Calculated properties

With HISS, we obtain for the Rh2NiAl3 (110) surface (P4/mmm) (8.4 Å thick) a computed bandgap energy of 0.00 eV.
With DFT (r2SCAN), we obtain for antimony replacing germanium in Pt2Ge (I4/mmm) (1 of 8 replaced) a substitutional energy of 0.60 eV.
Calculations on the (100) surface of LaScTiIr2 (I-4m2) (4.3 Å film) with DFT (PBEsol) yield a surface energy σ of 1.39 J/m2.
With DFT (r2SCAN), we obtain for NaTeAsO5 (P-1) a strong optical absorption onset E_onset at 10 μm⁻¹ of 4.128 eV, a 589 nm reflectivity of 10.92 %, a refractive index at a wavelength of 589 nm of 1.987, an extinction coefficient at 589 nm of 0.000, a refractive index at a wavelength of 193 nm of 1.895 and an extinction coefficient at 193 nm of 1.086.
With r2SCAN+rVV10, we obtain for HfTaGe (I4/mmm) a near-Fermi-level density of states (DOS, window half-width ≈ 0.4 eV) of 0.412 states/eV per atom.
With DFT (r2SCAN), we obtain for bromine replacing sulfur in WSTe (F-43m) (1 of 16 replaced) an average distance from the dopant site to its 3 nearest neighbors of 2.545 Å.
Calculations on ordered Mg0.5Zn0.5O (P3m1) with DFT (PBEsol) yield a mean atomic volume of 11.8 Å³ per atom.
Calculations on cubic DyH2 with optB86b-vdW+U+SOC yield a near-Fermi-level density of states (DOS, window half-width ≈ 0.2 eV) of 0.233 states/eV per atom, a max. atomic spin moment ms of 4.903 Bohr magnetons and a largest orbital moment magnitude on any atom of 2.983 Bohr magnetons.